HSE06 with spin–orbit coupling predicts that As in a void of the film (site 3, with 2 Ti and 6 Si as neighbours) at a contact of amorphous Ti0.50Si0.50 on Si, sample 6 has a segregation energy from the bulk of 0.313 eV and a shift of the electron barrier of 0.0839 eV.
the mean of r²SCAN and BEEF-vdW predicts that oxygen adsorbed on Pt(111) with a subsurface Cu layer has a O adsorption energy at 1/4 ML of -0.811 eV, a O adsorption energy from 1/4 to 1/2 ML of -0.249 eV, a O adsorption energy from 1/2 to 1 ML of 0.89 eV, a change in work function at 1/4 ML of -0.06 eV, a upright O vibration at 1/4 ML of 454 cm⁻¹ and an energy of swapping the top two layers under oxygen of -0.12 eV/atom.
PET-MAD (a learned potential) predicts that the W Σ17(334) GB with Cl interstitials at both site 1 and site 3 has a segregation energy per defect of -2.84 eV, a boundary energy of -0.777 J/m² and an excess volume of 1.06 Å.
r²SCAN (VASP, relaxed) gives sample 3 of the a-Ti0.62(Si,Ge)0.38/Si0.5Ge0.5 junction with S-for-Ge substitution in the amorphous layer (site 8, coordination shell of 9 Ti) a segregation energy from the bulk of -2.96 eV, a shift of the electron barrier of -0.0207 eV and a volume added by the dopant of -2.95 Å³.
CCSD(T) (Psi4, jul-cc-pV(D+d)Z) predicts that the insertion of Al(OH) into H3C-SiH3 has an insertion barrier of 196.46 kJ/mol, a reaction energy of -54.76 kJ/mol and a singlet-triplet gap of the attacker of 287.71 kJ/mol.
HSE06 (VASP, on a learned potential's structure) predicts that the O-Si(4+)-NH jump of S in amorphous SiO2 model E (O replaced by NH, around 31, θ(Si-O-Si) = 120° and 120°) has an energy change in the hop of -0.291 eV and a migration barrier of 1.53 eV.
the mean of r²SCAN and BEEF-vdW gives O/Sc(0001) at +0.7% strain a O adsorption energy at 1/4 ML of -6.53 eV, a O adsorption energy from 1/4 to 1/2 ML of -6.48 eV, a O adsorption energy from 1/2 to 1 ML of -6.43 eV, a change in work function at 1/4 ML of 0.05 eV, a upright O vibration at 1/4 ML of 282 cm⁻¹ and an energy of swapping the top two layers under oxygen of 0.00 eV/atom.
kinetic Monte Carlo on r²SCAN (VASP) predicts that the oxygen adlayer formed by exposing Zr(0001) to 30 langmuirs of O2 at 300 K has an oxygen coverage of 0.50 ML.
r²SCAN (VASP, four layers) gives O/Cu(111) at +1.5% strain a O adsorption energy at 1/4 ML of -1.78 eV, a change in work function at 1/4 ML of 0.95 eV and a upright O vibration at 1/4 ML of 468 cm⁻¹.
r²SCAN (VASP, relaxed, spin orbit: False) gives In for Si in plane 4 (site 1, with 4 Si as neighbours) at a contact of amorphous Pt0.50Si0.50 on Si, sample 3 a segregation energy from the bulk of -0.0786 eV, a shift of the electron barrier of 0.171 eV and a volume added by the dopant of 6.39 Å³.
PET-MAD (a learned potential) gives O2 on a monolayer of Os on Zn(0001) at +8% strain, with oxygen at 3/4 ML a O2 dissociation barrier of 0.00 eV and a O2 dissociative adsorption energy of -4.91 eV.
PET-MAD (a learned potential) gives the O-doped W Σ19(116) grain boundary (interstitial site 1) a segregation energy per defect of -2.79 eV and an excess volume of 0.346 Å.
PET-MAD (a learned potential) gives a Σ3 twist (110) grain boundary in Cu, second form, with S for its tight atom a segregation energy per defect of -0.483 eV, a boundary energy of 0.507 J/m² and an excess volume of 0.815 Å.
LDA (SIESTA, unrelaxed, minimal basis) gives the Rh Σ11(113) grain boundary with B at interstitial sites 1 and 2 a specific resistance of 0.3978 fΩ m².
HSE06 (VASP, unrelaxed) predicts that the In-doped a-Ti0.62(Si,Ge)0.38/Si0.5Ge0.5 contact (sample 3, dopant on Ge site 3 in plane 1, next to 3 Ti, 1 Ge and 2 Si) has a segregation energy from the bulk of -0.479 eV and a shift of the electron barrier of 0.0807 eV.
r²SCAN (our DFT code, on a learned potential's structure, mesh ang: 32) predicts that a Σ3(111) grain boundary in Mo with O at interstitial site 1 has a segregation energy per defect of -2.44 eV and a boundary energy of -0.185 J/m².
PET-MAD (a learned potential) gives O hopping along Sn(for Si³⁺)-CH2(for O)-Si⁴⁺ in amorphous SiO2 with an oxygen vacancy (across 38: Si-O-Si 148°) at +5.0% strain an energy change in the hop of -0.312 eV and a migration barrier of 0.747 eV.
HSE06 (VASP, on relaxed structures) predicts that Si migration via Si³⁺–O–Si⁴⁺ at the Si(110)/SiO2 interface (model C, crossing 13, Si–O–Si bond angle 136°) under +3.2% strain has a formation energy relative to the atom in crystalline Si of 2.49 eV and an energy change in the hop of 0.073 eV.
r2SCAN predicts that B for Si in the film (site 4, with 3 Ti, 2 Ge and 2 Si as neighbours) at a contact of amorphous Ti0.50(Si,Ge)0.50 on Si0.5Ge0.5, sample 4 has a volume added by the dopant of -2.55 Å³, an energy left once the dopant is taken out of 0.00047 eV and a volume change left once the dopant is taken out, in size of 0.47 Å³.
PET-MAD (a learned potential, grain ang: 16, relaxed ang: 12) gives a Σ13(510) Cu grain boundary with C at interstitial site 1 and C substituted at the loose site a segregation energy per defect of -0.953 eV, a boundary energy of -0.00827 J/m² and an excess volume of 0.804 Å.
PET-OMATPES (a learned potential) predicts that a Σ5(310) grain boundary in Co with B in hole 1 and B for its tight atom has a segregation energy per defect of -1.78 eV, a boundary energy of -1.47 J/m² and an excess volume of 0.541 Å.
a tunnelling model on r²SCAN (our DFT code, unrelaxed) predicts that silicon contacted by amorphous Ti0.50Si0.50 (sample 1) with Se in place of Si at site 1 of plane 2 (4 neighboring Si atoms) has a log10 of the contact resistivity in Ω cm² of -9.49.
HSE06 (VASP, on relaxed structures) predicts that Ar migration along O-Si⁴⁺-O at the Si(111)/SiO2 interface under -2.4% strain (model A, around site 5, Si-O-Si angles 124° and 117°) has a formation energy relative to the atom in crystalline Si of -5.16 eV and an energy change in the hop of -1.14 eV.
PET-MAD (a learned potential) gives oxygen on a monolayer of Pt on Ir(111), after 1000 L of O2 at 400 K an adsorption energy of the last O atoms of -1.02 eV and a mean O adsorption energy of -1.37 eV.